1. (001)-oriented anatase TiO2 after surface hydroxylation (4.7 × 10¹⁴ terminal OH groups/cm²), N atom (bonded to 2 H and N, and to Ti of the surface; one of 2 alike) of intact adsorbed N2H4, coverage 0.78 per nm²: r2SCAN ΔSCF on r2SCAN+rVV10 geometries (remark: the real surface's full reconstruction is left out) BE(N 1s) relative to E_vac of the surface prior to adsorption (single-line experimental calibration) 406.62 eV
2. beta-Ga2O3 [No. 12], substitutional hafnium on the gallium site neighboring substitutional magnesium on the gallium site, charge +1, spin 1/2, on the Ga site with 6 O at a mean 2.00 Å and the Ga site with 6 O at a mean 2.00 Å, about C1 symmetry: HSE total gallium spin population -0.01 electrons, total hafnium spin population 0.00 electrons, total magnesium spin population 0.00 electrons, total oxygen spin population 1.02 electrons
3. short-circuited W(110)/ZrO2(001)/W(110) capacitor with a polar Pca2_1 film, 8 cation planes thick, bcc W strained to fit the film, abrupt single-domain model, polarization counted from cubic fluorite, with 1/2 O removed and 1/2 N added for each outermost cation at its top interface, polarized toward the top interface: r2SCAN+rVV10 (remark: not checked against measurements) top-interface n-type SBH change from its stoichiometric value -0.58 eV
4. substitutional Mg at the Ga dangling-bond site (three N neighbours) near the interface between Si3N4 and the polar faces of Al0.25Ga0.75N, 0.6 Å into the Al0.25Ga0.75N from interface 1, the metal face, (0001), of Al0.25Ga0.75N against Si3N4: HSE (remark: one site in one model) spin-only total magnetic moment of the supercell, charge state 0 0.00 μB, shortest bond length of the Mg atom, to N, charge state 0 1.989 Å, intrinsic atomic orbital charge, Mg atom, q = 0 1.63 e
5. H-covered Ge(110) with one adatom bound to each topmost Ge, etch step (*Ge)(*GeH)GeBr2 → the surface without it + GeBr2(g) (GeBr2 leaving; once the site has reacted with 1 HBr), 1.36 nm² cell: transition-state theory on r2SCAN+rVV10 (remark: this method missed its lab check on barriers) log10 of the barrier-crossing rate constant in s⁻¹ at 25 °C -1.9, log10 of the barrier-crossing rate constant in s⁻¹ at 250 °C 5.0, log10 of the barrier-crossing rate constant in s⁻¹ at 600 °C 8.7
6. ferroelectric Pca2_1 Hf0.5Zr0.5O2(001) film sandwiched between Ti-terminated TiN(111) electrodes under short-circuit conditions, 8 cation planes thick, ordered alloy, rock-salt TiN strained to fit the film, abrupt single-domain model, polarization counted from cubic fluorite, with Ru in place of the metal of the electrode's first plane at its top interface, polarized away from the top interface: PBEsol on r2SCAN+rVV10 geometries (remark: the same calculation in HSE06 missed its lab check; the film became distorted at an interface) φ_Bn at the interface where P points from the electrode into the film 1.15 eV, Φ_n (P pointing toward the interface) 0.28 eV, Schottky barrier for holes Φ_Bp (P away from the contact) 2.85 eV, hole SBH at the interface on the head side of the polarization vector 3.71 eV
7. surface reaction CH3N(CH3)CH2CHNCH_ads → N(CH3)2_ads + CH2CHNCH_ads on NiAl(100), Al termination: optB88-vdW//rev-vdW-DF2 (remark: the same calculation in rev-vdW-DF2 missed its lab check) activation energy (E_a) relative to the adsorbed reactant state 0.72 eV
8. Hf0.25Zr0.75O2 in the tetragonal P42/nmc structure with Sr replacing 3.12% of the cations, charge-balanced by vacancies on 1.56% of the O sites, stress-free, one quasi-random Zr24Hf7SrO63 cell: GGA-PBEsol (remark: not checked against measurements) calculated electronic band gap (counting any defect levels) 4.0 eV
9. cyclo[C(CHO)CHCHCHCH]_ad + O_ad → cyclo[C(CO)CHCHCHCH]_ad + OH_ad on the (100) surface of Rh: harmonic transition-state theory on RPBE//rev-vdW-DF2 log10(k_f/s⁻¹) at 200 °C, per site at unit coverages 3.9, log10(k_f/s⁻¹) at 300 °C, per site at unit coverages 5.4, log10(k_f/s⁻¹) at 400 °C, per site at unit coverages 6.4, log10 of the reverse rate constant in s⁻¹ at 300 °C, per site at unit coverages 2.7
10. a 2-atom Cu cluster on Si(100)-(2×1), with one Cl on each dimer atom, unreacted with the surface: GGA-PBEsol (remark: the same calculation in r2SCAN+rVV10 missed its lab check; an atom lies within the surface; rests on an intact structure that is metastable against reacting with the surface) E(heaped or upright) − E(flat-lying) -0.19 eV
11. a shorted capacitor of polar (Pca21) Hf0.5Zr0.5O2 (001) between RuAl(110) electrodes, 8 cation planes thick, ordered alloy, CsCl-type RuAl strained to fit the film, abrupt single-domain model, polarization counted from cubic fluorite, with 1/2 O removed for each outermost cation at its top interface, polarized toward the top interface, at the interface that the polarization points toward: r2SCAN+rVV10 (remark: not checked against measurements; the film reconstructed here) interfacial Hf–Al contact density (Hf in the film, Al in the electrode) 6.3 per nm², smallest interatomic separation between film-side Hf and electrode-side Al 2.86 Å, mean contact distance between the film's hafnium and the electrode's aluminum atoms 3.09 Å, interfacial Zr–Al contact density (Zr in the film, Al in the electrode) 6.3 per nm², smallest interatomic separation between film-side Zr and electrode-side Al 2.91 Å, mean contact distance between the film's zirconium and the electrode's aluminum atoms 3.03 Å
12. hydroxylated α-cristobalite SiO2(101) (single silanols, 4.9 OH/nm²), reaction O-GaMe2* + tBuOH → O-GaMe(OtBu)* + CH4 (co-reactant's ligand exchange; following O-H* + GaMe3 → O-GaMe2* + CH4; the grafted Ga is bonded to one O and one OH of the surface), 1.63 nm² cell: r2SCAN+rVV10 E_HOMO (slab, vs. vacuum, after reaction, any gas product removed) -7.15 eV, vacuum-referenced LUMO level of the slab after the step and desorption of any gaseous product -1.18 eV, change in slab dipole per cell along the outward normal from before to after the step, once any volatile product has left 0.77 e Å
13. amorphous In-Ga oxide (In:Ga = 1:2), Ga atom (bonded to 4 O; 3.59 Å from the defect) at interstitial H (charge -1; as a hydroxyl; nearest metals Ga at 2.4 Å, In at 2.8 Å, Ga at 2.9 Å, Ga at 3.1 Å and Ga at 3.4 Å): HSE06 on r2SCAN geometries (remark: such values missed their lab check; a learned potential made the glass; metals trap two of the electrons, and in HSE06 such forms are almost never as stable as charge +1) ⁷¹Ga QCC (C_Q) 27.4 MHz
14. the reaction Ti(N(CH3)2)4(g) + 9/4 [AlH(CH3)2]2(g) → Al3Ti(s) + 3/2 Al(CH3)3(g) + 4 CH3NCH2(g) + 2 H2(g) + 9/2 CH4(g): rev-vdW-DF2 (remark: this method missed its lab check, putting depositions too far uphill) reaction energy (electronic) 3.45 eV, free energy of reaction, ΔG_r, at 200 °C and a partial pressure of 1 bar for each gas -2.35 eV, free energy of reaction, ΔG_r, at 300 °C and a partial pressure of 1 bar for each gas -3.45 eV, free energy of reaction, ΔG_r, at 400 °C and a partial pressure of 1 bar for each gas -4.55 eV
15. amorphous In-Ga-Zn-O (In:Ga:Zn = 1:3:6), Zn atom (bonded to 4 O at 1.92 to 2.02 Å), defect-free, quenched sample 5: HSE06 on r2SCAN geometries (remark: such values missed their lab check; a learned potential made the glass) QCC C_Q for Zn-67 23.9 MHz
16. amorphous gallium zinc oxide with an atomic Ga:Zn ratio of 1:1, O atom (bonded to 1 Ga and 3 Zn; 3.62 Å from the defect) at an O vacancy holding one H (charge +1; as H on metal; the missing O was bonded to 2 Ga and 1 Zn; nearest metals Zn at 1.9 Å, Ga at 2.0 Å, Ga at 3.1 Å, Zn at 3.3 Å and Zn at 3.5 Å): LAK on r2SCAN geometries (remark: such values missed their lab check; a learned potential made the glass) C_Q (e²qQ/h) of ¹⁷O 4.22 MHz